Relaxed structures from a DFT study of O on P's site at the In core of the 30° Shockley partial in InP (F-43m)

They can include metastable forms and reference structures, such as a clean host or a free molecule. Learned potentials proposed many of the starting structures, and made any amorphous part.

The defect in the dipole's cell (In288OP287, charge -1), relaxed in r2SCAN:
576
Lattice="22.3452 -20.4671 0.9988 21.172 20.4671 -0.9253 0 0 16.707" pbc="T T T"
P 13.003 9.796 -0.389
In 29.907 10.645 -0.35
In 27.556 7.212 -0.261
P 27.514 9.773 -0.263
In 15.43 10.641 -0.262
P 17.898 6.39 -0.22
P 25.147 6.372 -0.203
In 20.319 7.226 -0.191
P 20.285 9.782 -0.202
In 22.699 10.626 -0.205
P 15.456 13.2 -0.231
P 22.697 13.183 -0.162
In 17.88 14.046 -0.164
In 25.103 14.033 -0.201
P 17.953 16.603 -0.069
P 25.127 16.59 -0.116
In 20.375 17.468 -0.055
In 15.867 0.444 0.038
In 22.963 0.414 0.029
P 13.527 -0.477 0.142
In 20.71 -2.981 0.174
In 13.551 -3.033 0.294
In 28.024 -2.978 0.27
P 30.525 -7.222 0.408
In 11.176 -6.566 0.481
P 11.227 -4.048 0.493
P 8.736 -7.279 0.615
In 32.902 -6.202 0.569
P 32.842 -3.604 0.587
In 6.343 -3.006 0.737
In 35.33 -2.908 0.885
P 6.39 -0.442 0.872
In 4.053 0.468 0.992
P 42.945 -0.44 1.098
P 35.488 -0.361 1.24
In 40.545 0.421 1.164
P 4.404 3.002 1.244
In 6.856 3.835 1.306
P 6.92 6.389 1.424
In 35.919 3.893 1.496
P 35.968 6.446 1.543
P 9.976 -0.635 1.631
In 9.358 7.211 1.624
O 31.264 0.278 1.689
P 11.894 2.923 1.721
P 33.518 3.156 1.654
In 31.14 7.292 1.692
P 31.128 9.84 1.723
In 11.79 10.689 1.677
In 14.306 3.829 1.849
P 14.244 6.386 1.772
P 28.765 6.376 1.821
P 16.651 9.79 1.835
In 26.313 10.621 1.834
P 26.447 2.964 1.946
In 28.864 3.805 1.909
P 21.529 6.376 1.904
In 16.67 7.233 1.858
In 23.944 7.218 1.889
P 23.904 9.777 1.881
In 19.071 10.635 1.885
P 19.086 13.193 1.926
P 26.304 13.18 1.873
In 21.501 14.043 1.936
P 19.191 2.977 1.957
In 21.608 3.819 1.968
P 21.56 16.602 2.029
In 23.97 17.467 1.999
P 24.201 -0.44 2.11
In 12.246 0.412 2.145
In 19.362 0.428 2.138
In 26.615 0.404 2.08
In 21.927 -16.622 2.245
P 16.956 -0.423 2.188
In 33.282 0.675 2.248
P 19.523 -17.485 2.289
P 21.999 -14.064 2.332
In 24.414 -13.214 2.341
In 21.998 -6.389 2.343
P 21.933 -3.834 2.266
In 17.107 -2.978 2.301
In 24.352 -2.992 2.278
In 17.196 -13.189 2.389
P 24.438 -10.657 2.374
P 17.201 -10.633 2.421
In 19.609 -9.79 2.374
In 26.859 -9.809 2.423
P 26.851 -7.257 2.396
P 19.585 -7.234 2.358
In 14.753 -6.402 2.446
P 29.252 -3.851 2.358
P 14.711 -3.844 2.409
In 29.274 -6.384 2.471
In 9.961 -3.101 2.476
P 31.725 -10.684 2.573
In 12.373 -9.817 2.56
P 12.356 -7.265 2.606
P 34.15 -7.209 2.629
In 7.53 -6.436 2.713
In 31.565 -2.58 2.706
In 36.579 -6.378 2.841
P 7.558 -3.883 2.775
In 7.822 0.431 2.802
P 36.636 -3.821 2.93
In 39.077 -3.002 3.019
P 2.965 -0.44 3.099
P 39.303 -0.446 3.215
In 0.572 0.433 3.158
In 36.892 0.382 3.291
P 8.134 2.93 3.378
P 37.086 2.962 3.549
In 34.76 7.255 3.649
In 30.38 -0.031 3.733
In 10.593 3.728 3.748
P 10.584 6.31 3.735
In 32.313 3.96 3.758
P 32.333 6.496 3.776
In 13.001 7.219 3.842
P 13 9.789 3.787
In 29.923 10.656 3.825
P 30.072 2.743 3.883
In 27.567 7.225 3.91
P 27.524 9.786 3.913
In 15.424 10.646 3.912
P 15.445 13.209 3.94
P 15.53 2.973 3.975
In 17.96 3.819 4.03
In 25.236 3.809 4.023
P 17.888 6.376 3.958
P 25.158 6.372 3.971
In 20.31 7.222 3.987
P 20.284 9.781 3.974
In 22.7 10.63 3.973
P 22.711 13.192 4.013
In 17.869 14.049 4.015
In 25.12 14.048 3.975
P 27.844 -0.471 4.143
P 22.826 2.967 4.061
P 17.932 16.607 4.112
P 25.186 16.612 4.059
In 20.352 17.465 4.124
P 20.599 -0.435 4.212
In 15.668 0.428 4.24
In 23.002 0.414 4.192
P 23.124 -17.477 4.332
In 25.544 -16.614 4.34
In 18.304 -16.632 4.383
P 25.624 -14.058 4.434
In 20.788 -13.212 4.426
P 23.202 -7.249 4.44
In 18.377 -6.394 4.45
P 25.551 -3.859 4.389
P 18.321 -3.838 4.382
In 20.726 -2.988 4.35
In 27.974 -3.019 4.389
P 13.226 -0.433 4.37
P 18.381 -14.067 4.465
In 28.049 -13.21 4.505
P 20.807 -10.652 4.462
P 28.087 -10.652 4.522
In 15.994 -9.803 4.521
In 23.222 -9.804 4.459
P 15.973 -7.248 4.517
In 25.624 -6.41 4.469
In 13.477 -2.985 4.476
P 13.595 -10.663 4.614
In 30.515 -9.793 4.642
P 30.533 -7.231 4.58
P 33.03 -3.803 4.632
In 11.112 -6.359 4.668
In 32.966 -6.343 4.723
P 11.057 -3.765 4.687
P 8.73 -7.255 4.793
In 6.429 -2.999 4.905
P 6.733 -0.439 4.996
In 35.44 -2.997 5.061
In 4.285 0.427 5.134
In 33.495 0.617 5.094
P 42.851 -0.44 5.281
In 40.449 0.425 5.347
P 35.769 -0.465 5.426
P 4.441 2.98 5.411
In 6.88 3.816 5.464
In 35.925 3.885 5.65
P 6.93 6.376 5.588
P 35.966 6.437 5.726
P 33.542 3.084 5.803
In 9.361 7.205 5.794
P 11.842 2.888 5.929
In 28.877 3.724 5.922
In 31.132 7.279 5.88
P 31.124 9.828 5.902
In 11.8 10.654 5.873
In 14.277 3.798 6.039
P 28.773 6.316 5.961
P 14.229 6.362 5.956
In 16.657 7.22 6.033
P 16.644 9.781 6.007
In 26.31 10.614 6.009
P 26.447 2.948 6.104
P 19.197 2.976 6.13
In 21.614 3.817 6.141
P 21.529 6.374 6.079
In 23.944 7.212 6.058
P 23.901 9.772 6.056
In 19.066 10.629 6.059
P 19.086 13.189 6.096
P 26.295 13.172 6.056
In 21.501 14.045 6.106
P 31.436 -0.44 6.174
In 26.627 0.392 6.218
P 21.565 16.604 6.192
In 23.974 17.477 6.155
P 16.977 -0.434 6.286
P 24.205 -0.445 6.29
In 19.377 0.425 6.272
In 21.909 -16.619 6.423
P 19.5 -17.484 6.463
P 21.993 -14.061 6.509
In 24.408 -13.202 6.519
P 24.442 -10.645 6.55
P 19.579 -7.237 6.544
In 21.993 -6.394 6.524
P 14.71 -3.856 6.535
P 21.927 -3.838 6.455
P 29.274 -3.819 6.522
In 17.104 -2.987 6.457
In 24.344 -2.996 6.46
In 17.195 -13.195 6.565
P 17.197 -10.638 6.606
In 19.605 -9.794 6.555
In 26.867 -9.798 6.601
P 26.867 -7.241 6.569
In 14.755 -6.413 6.603
In 29.294 -6.372 6.643
In 31.727 -2.933 6.623
In 12.107 0.405 6.566
P 31.728 -10.693 6.748
In 12.369 -9.832 6.694
P 12.357 -7.279 6.694
P 34.169 -7.254 6.836
In 7.522 -6.452 6.902
In 9.924 -3.101 6.916
In 36.59 -6.402 7.039
P 7.524 -3.903 6.996
P 36.656 -3.844 7.159
In 39.084 -2.993 7.218
P 2.99 -0.426 7.184
In 7.679 0.447 7.23
In 0.588 0.434 7.267
P 39.269 -0.435 7.442
In 36.861 0.452 7.555
P 8.089 2.965 7.582
P 9.932 -0.627 7.742
P 37.079 3.006 7.737
In 34.753 7.275 7.827
In 10.56 3.745 7.946
In 32.365 3.875 7.913
P 10.574 6.321 7.916
P 32.351 6.439 7.939
In 12.999 7.211 8.029
P 13.008 9.778 7.983
In 29.905 10.634 7.999
P 15.558 2.979 8.15
P 30 2.98 8.094
P 17.894 6.39 8.133
P 25.152 6.357 8.142
In 27.569 7.177 8.055
P 27.517 9.746 8.077
In 15.433 10.632 8.095
In 22.695 10.626 8.147
P 15.463 13.192 8.127
In 30.197 0.433 8.198
P 22.829 2.962 8.236
In 17.975 3.837 8.201
In 25.246 3.797 8.191
In 20.316 7.227 8.162
P 20.28 9.783 8.151
P 22.692 13.185 8.191
In 17.885 14.044 8.192
In 25.098 14.036 8.15
P 25.123 16.592 8.238
P 27.798 -0.446 8.341
P 17.962 16.602 8.288
In 20.381 17.47 8.301
P 20.561 -0.43 8.392
In 15.867 0.445 8.394
In 22.979 0.407 8.363
P 23.13 -17.477 8.495
In 25.553 -16.616 8.497
In 20.708 -2.984 8.528
P 13.527 -0.478 8.496
In 18.31 -16.624 8.567
P 18.384 -14.061 8.644
P 25.627 -14.059 8.599
In 20.791 -13.208 8.605
P 20.814 -10.648 8.638
In 23.229 -9.798 8.637
P 23.215 -7.241 8.615
In 18.363 -6.388 8.629
In 25.637 -6.395 8.642
P 18.297 -3.83 8.562
P 25.587 -3.84 8.558
In 13.549 -3.035 8.647
In 28.018 -2.99 8.578
In 28.056 -13.222 8.671
P 28.089 -10.659 8.697
In 15.98 -9.796 8.699
P 15.953 -7.237 8.698
P 13.571 -10.632 8.792
In 30.517 -9.801 8.815
P 30.527 -7.232 8.759
In 11.174 -6.57 8.833
P 11.225 -4.052 8.846
P 32.978 -3.761 8.798
In 32.951 -6.334 8.882
P 8.734 -7.288 8.967
In 6.34 -3.005 9.09
In 35.412 -2.935 9.229
P 6.386 -0.441 9.225
In 4.049 0.468 9.344
P 42.942 -0.437 9.445
In 40.541 0.424 9.501
P 35.608 -0.395 9.616
P 4.402 3.003 9.598
In 6.855 3.835 9.66
P 6.919 6.39 9.779
In 35.916 3.883 9.854
P 35.964 6.437 9.899
P 9.975 -0.636 9.985
P 33.514 3.12 10.018
In 9.358 7.21 9.979
In 31.148 7.277 10.032
In 11.793 10.676 10.048
P 11.895 2.923 10.076
P 14.245 6.385 10.138
P 31.129 9.828 10.071
In 14.307 3.829 10.208
In 28.837 3.813 10.205
P 28.765 6.377 10.159
In 16.671 7.231 10.215
In 23.946 7.212 10.231
P 16.651 9.789 10.195
P 23.904 9.772 10.228
In 19.071 10.635 10.241
In 26.313 10.618 10.167
P 26.302 13.178 10.218
P 19.194 2.976 10.308
P 26.436 2.961 10.298
In 21.612 3.815 10.314
P 21.53 6.372 10.253
P 19.084 13.193 10.286
In 21.499 14.045 10.292
P 31.257 -0.46 10.354
In 26.598 0.406 10.423
P 21.558 16.604 10.389
In 23.968 17.468 10.355
P 16.964 -0.423 10.541
P 24.192 -0.444 10.467
In 12.246 0.412 10.498
In 19.373 0.426 10.49
P 19.518 -17.483 10.637
In 21.924 -16.621 10.596
P 21.936 -3.835 10.62
In 24.356 -2.995 10.628
P 22 -14.062 10.684
In 17.194 -13.194 10.743
In 24.416 -13.21 10.694
P 24.443 -10.652 10.727
In 19.608 -9.793 10.727
P 19.584 -7.236 10.712
P 26.856 -7.248 10.746
In 21.998 -6.39 10.696
P 29.234 -3.84 10.721
In 17.106 -2.977 10.655
In 33.501 0.657 10.687
P 17.199 -10.638 10.775
In 26.865 -9.804 10.776
In 14.752 -6.403 10.799
In 29.282 -6.394 10.827
P 14.71 -3.845 10.762
In 9.96 -3.102 10.828
In 31.654 -2.951 10.81
P 31.725 -10.685 10.929
In 12.372 -9.821 10.911
P 12.355 -7.268 10.958
P 34.157 -7.219 11.005
In 7.529 -6.436 11.062
P 7.556 -3.883 11.126
In 36.591 -6.397 11.204
In 7.82 0.432 11.155
P 36.651 -3.839 11.302
In 39.094 -3.009 11.383
P 2.961 -0.438 11.452
In 0.567 0.435 11.509
P 39.364 -0.458 11.582
In 36.972 0.377 11.68
P 8.135 2.931 11.732
P 37.093 2.963 11.908
In 34.773 7.27 12.006
In 10.594 3.729 12.102
In 32.378 3.987 12.135
P 10.585 6.312 12.09
P 32.344 6.519 12.13
In 12.998 7.229 12.207
In 27.553 7.25 12.236
P 12.995 9.804 12.165
In 29.925 10.661 12.168
P 15.534 2.972 12.33
P 30.035 2.971 12.294
P 17.893 6.375 12.312
P 25.155 6.374 12.32
In 20.315 7.22 12.339
P 20.288 9.779 12.327
P 27.521 9.804 12.253
In 15.425 10.645 12.274
In 22.704 10.628 12.322
P 15.441 13.207 12.312
In 25.123 14.045 12.325
P 22.823 2.968 12.415
In 17.964 3.818 12.383
In 25.229 3.812 12.379
P 22.713 13.19 12.365
In 17.867 14.046 12.377
P 25.188 16.61 12.411
In 30.14 0.389 12.495
P 17.925 16.603 12.485
In 20.347 17.464 12.486
P 27.748 -0.451 12.562
P 20.609 -0.432 12.57
In 15.672 0.427 12.591
In 23.014 0.417 12.559
P 23.123 -17.474 12.683
In 18.31 -16.628 12.738
In 25.543 -16.611 12.692
P 18.324 -3.835 12.735
P 25.571 -3.843 12.74
In 20.73 -2.986 12.703
P 13.229 -0.432 12.723
P 18.387 -14.064 12.818
P 25.625 -14.055 12.788
In 20.793 -13.208 12.779
P 20.812 -10.647 12.814
In 23.227 -9.797 12.812
P 23.21 -7.24 12.793
In 18.381 -6.39 12.803
In 25.632 -6.397 12.824
In 13.477 -2.983 12.828
In 27.997 -2.994 12.788
In 28.05 -13.205 12.858
P 28.089 -10.644 12.878
In 16.001 -9.796 12.875
P 15.977 -7.243 12.87
P 30.531 -7.218 12.94
P 13.601 -10.652 12.967
In 30.517 -9.788 12.996
In 11.113 -6.356 13.019
P 11.058 -3.763 13.039
P 32.97 -3.714 12.979
P 8.731 -7.251 13.141
In 32.948 -6.297 13.064
In 6.43 -2.999 13.258
P 6.731 -0.438 13.349
In 35.441 -2.97 13.402
In 4.283 0.429 13.487
In 33.596 0.658 13.487
P 42.867 -0.442 13.643
In 40.472 0.427 13.723
P 35.846 -0.467 13.816
P 4.442 2.983 13.763
In 6.881 3.82 13.817
P 6.932 6.381 13.941
In 35.95 3.898 14.016
P 35.979 6.45 14.082
In 9.364 7.214 14.147
P 33.563 3.12 14.197
In 31.139 7.313 14.231
In 11.78 10.719 14.23
P 11.844 2.889 14.282
In 28.801 3.88 14.329
P 14.232 6.363 14.31
P 28.749 6.431 14.322
P 31.127 9.857 14.252
In 14.278 3.799 14.392
P 21.532 6.375 14.432
In 16.661 7.22 14.387
In 23.946 7.217 14.412
P 16.648 9.78 14.364
P 23.904 9.774 14.408
In 19.071 10.627 14.413
In 26.312 10.617 14.361
P 26.298 13.174 14.407
P 19.199 2.977 14.484
P 26.427 2.968 14.475
In 21.615 3.819 14.498
P 19.09 13.186 14.453
In 21.504 14.042 14.46
P 21.568 16.601 14.548
In 23.977 17.475 14.509
P 16.978 -0.432 14.638
P 31.492 -0.357 14.588
In 19.377 0.427 14.626
P 24.204 -0.433 14.675
In 26.618 0.413 14.672
P 19.506 -17.48 14.819
In 21.915 -16.616 14.778
P 21.934 -3.831 14.806
In 17.107 -2.985 14.81
In 24.351 -2.987 14.816
P 21.997 -14.057 14.863
In 17.207 -13.185 14.92
In 24.411 -13.196 14.873
P 24.446 -10.639 14.904
In 19.613 -9.787 14.908
P 19.586 -7.231 14.897
P 26.867 -7.23 14.926
In 22 -6.387 14.879
P 14.713 -3.851 14.887
P 29.267 -3.803 14.9
In 12.108 0.406 14.919
P 17.205 -10.629 14.96
In 12.376 -9.817 15.046
In 26.87 -9.789 14.959
P 12.36 -7.267 15.046
In 14.76 -6.406 14.956
In 29.293 -6.362 15.009
In 31.691 -2.882 15.038
P 31.727 -10.68 15.102
P 34.123 -7.166 15.211
In 7.525 -6.45 15.253
P 7.527 -3.902 15.348
In 9.926 -3.099 15.269
In 36.57 -6.385 15.398
P 36.606 -3.83 15.526
P 2.996 -0.428 15.541
In 39.05 -2.991 15.579
In 0.596 0.434 15.63
In 7.679 0.448 15.583
P 39.284 -0.438 15.814
P 8.09 2.967 15.934
In 36.881 0.448 15.958
P 9.932 -0.625 16.095
P 37.095 3.007 16.099
In 34.768 7.3 16.18
In 10.561 3.749 16.298
In 32.371 3.954 16.281
P 10.575 6.326 16.267
P 32.357 6.502 16.295
P 29.984 3.129 16.428
In 12.996 7.225 16.373
P 15.56 2.978 16.501
In 30.278 0.624 16.606
P 22.824 2.968 16.597
In 17.976 3.838 16.555
In 25.237 3.815 16.569
P 20.552 -0.428 16.75
P 27.911 -0.413 16.743
P 23.133 -17.476 16.85
In 18.322 -16.62 16.926
In 25.555 -16.614 16.851
P 18.3 -3.826 16.914
P 25.59 -3.822 16.913
P 18.39 -14.057 16.999
P 25.63 -14.058 16.953
In 20.796 -13.203 16.96
In 28.058 -13.217 17.024
P 20.819 -10.643 16.992
In 23.233 -9.791 16.992
P 23.222 -7.233 16.97
In 18.368 -6.383 16.982
In 25.644 -6.38 17.005
P 28.092 -10.654 17.052
P 13.578 -10.611 17.144
In 15.989 -9.785 17.053
P 15.958 -7.228 17.051
In 30.519 -9.79 17.17
